{"formula": "β-Ga2O3", "sg": "C2/m", "case": "C on O's site next to Li on Ga's site, charge +1, spin 1/2, on the Ga site with 6 O at a mean 2.00 Å and the O site with 4 Ga at a mean 2.01 Å, about Cs symmetry, nucleus: O with 4 Ga at 1.85 to 2.09 Å, 3.87 Å from the atom with the most spin, mean of 2 alike", "xc": "PBEsol on HSE06 geometries", "remark": "this charge is never the stable one", "isotropic ¹⁷O hyperfine coupling a [MHz]": -7.06, "axial ¹⁷O hyperfine coupling b (A∥ = a + 2b) [MHz]": -1.28, "quadrupole coupling eQVzz/h of ¹⁷O [MHz]": -2.75, "net spin on the atom (in its Voronoi cell) [electrons]": 0.008}